Crystal, Space group, Theory, Remark, Energy of mixing from Hf3Rh4In and Ti3Rh4In in the R-3m structure [meV/atom]
HfTi2Rh4In, C2/m, HISS, doubtful: it includes the strain energy of another functional's geometry, 25.3